Simulation summary

formula & system & functional & remark & nuclear quadrupole coupling constant C_Q of ¹⁷O [MHz] \\
\hline
reduced-density amorphous InGaZnO₄ (ρ = 5.24 g cm⁻³) & O atom (bonded to 1 In, 1 Ga and 1 Zn at 1.83 to 2.05 Å) (the lower in coupling of 2 such), pristine, quenched model 7 & LAK on r2SCAN geometries & such values missed their lab check; a learned potential made the glass & -5.04 \\